Crystal  Symmetry  Method  Result
CuBa₄N₃  #13  r2SCAN meta-GGA  net magnetic moment μ 0.0 μB per atom
Mn₃NiLa₄O₁₂  #2  r²SCAN+U  volumetric mass density 6.77 g/cc; decomposition energy (negative if stable) 1 meV/atom; density of states at the Fermi level 0.06 per eV per atom